First-principles data

At the r2SCAN meta-GGA level, Al2(HPO3)3 (aluminum phosphite) (space group P63/m, hexagonal) (absolute temperature 600 K) shows a median speed of heat-carrying phonons along the highest-κ direction of 3.5 km/s and a κ-weighted median phonon lifetime for transport along the most conductive direction of 3.7 ps.
According to r2SCAN+rVV10, BaMgMnTe3 (space group Cmcm, orthorhombic) (absolute temperature 300 K) has a median speed of heat-carrying phonons along the highest-κ direction of 1.3 km/s and a κ-weighted median phonon lifetime for transport along the most conductive direction of 6.0 ps.
According to r2SCAN+U, MgV4O10 (space group Amm2, orthorhombic) (absolute temperature 300 K) has a v_median of heat carriers along the axis of smallest κ of 2.8 km/s and a median lifetime of heat-carrying phonons along the direction of lowest thermal conductivity of 5.8 ps.
At the r2SCAN+rVV10 level, ScSbS3 (space group P21/m, monoclinic) (absolute temperature 300 K) shows a median speed of heat-carrying phonons along the highest-κ direction of 2.0 km/s and a κ-weighted median phonon lifetime for transport along the most conductive direction of 16 ps.